DFT results

Crystal  Space group  System  Method  Remark  Result
monoclinic InGaZnO4  #10  vacancy–Si complex (Vac_In–Si_Ga), Ga and Zn ordered in rows, charge -1, spin 1/2, on the In site with 6 O at a mean 2.19 Å, about C1 symmetry, nucleus: In with 6 O at 2.09 to 2.25 Å, 2.24 Å from the atom with the most spin  PBEsol on HSE06 geometries  the isotropic part lacks core polarization  isotropic ¹¹⁵In hyperfine coupling a -80.7 MHz; axial ¹¹⁵In hyperfine coupling b (A∥ = a + 2b) -1.73 MHz
amorphous In-Zn oxide (In:Zn = 2:1)  -  O atom (bonded to 1 In and 3 Zn; 3.22 Å from the defect) at an O vacancy (charge +2; the missing O was bonded to 3 In and 1 Zn; nearest metals In at 2.1 Å, In at 2.2 Å, Zn at 2.3 Å, In at 2.7 Å and Zn at 3.2 Å)  HSE06 on r2SCAN geometries  such values missed their lab check; a learned potential made the glass; includes a lasting rearrangement of the glass; the sign means little, as η is near 1  quadrupole coupling C_Q of ¹⁷O 2.17 MHz
H at the asymmetric 61.9° grain boundary (1 -5 5)/(-7 -1 1) (Σ17) in fluorite CoSi2  -  lowest arrangement found, 3.96 solute atoms per nm²  GGA-PBEsol  not checked against measurements; may depend on the cell's size  segregation energy from its most stable site in bulk CoSi2 (negative if bound) (mean per solute atom) -0.59 eV
Q³ α-cristobalite SiO2(101) surface (4.9 SiOH nm⁻²)  -  band of the Si-O stretch of OH bonded to Si (mixed with the motion of the slab's own bonds; bend of OH bonded to Si; the higher in wavenumber of 2 such; one mode per cell) at the reacting site after the step O-H* + HfCl4 → O-HfCl3* + HCl, 1.6 nm² surface cell  rev-vdW-DF2  not checked against measurements; the product may have lower forms  infrared intensity (per cell, field normal to the surface) 1.4 km/mol